At the PBEsol + dilute-defect thermodynamics level, Ru2Si (space group Pnma) (0.2 at.% excess Si) (remark: the same calculation in r2SCAN missed its lab check on diffusion in compounds) shows an effective activation energy for diffusion via Ru vacancies along the b axis at 300 °C (formation + migration) of 2.91 eV, an effective activation energy for diffusion via Si vacancies along the b axis at 300 °C (formation + migration) of 5.07 eV and an Ea^eff (Ru_i, b axis, 300 °C), formation + migration of 5.17 eV.